Calculated properties

| Crystal | Symmetry | Functional | Volume [Å3/atom] |
|---|---|---|---|
| tetragonal MnPd4In3 | P4/mmm | DFT-r2SCAN | 16.8 |
| cubic Ti4N | Pm-3m | DFT-r2SCAN | 14.4 |
| Hf5TaSi4 | P4/m | DFT-r2SCAN | 17.5 |
| monoclinic Li2SrUTe4 | P2/m | r2SCAN+rVV10 | 30.6 |
| orthorhombic LuCoGe | Pnma | DFT-r2SCAN | 16.7 |
| monoclinic CsBaVSe4 | P21/m | r2SCAN+rVV10 | 32.6 |
| cubic ScMgRhPt | F-43m | DFT-r2SCAN | 16.0 |
| monoclinic Bi2IrSe4Cl | C2/m | r2SCAN+rVV10 | 23.9 |
| Ca7SnN6 | Ibam | DFT-r2SCAN | 16.9 |
| La2Mn2Se5 | Ima2 | r2SCAN+rVV10 | 26.4 |
| tetragonal HfRhPd2 | P4/mmm | DFT-r2SCAN | 15.5 |
| tetragonal TiNi2Cu | I4/mmm | DFT-r2SCAN | 11.8 |
| orthorhombic Y2Ir2In | Immm | DFT-r2SCAN | 21.5 |
| Zr2ICl5 | Amm2 | r2SCAN+rVV10 | 29.2 |
| tetragonal Ba2SrMoO6 | I4/m | DFT-r2SCAN | 15.7 |
| rhombohedral KLiB2Br8 | R-3 | r2SCAN+rVV10 | 25.9 |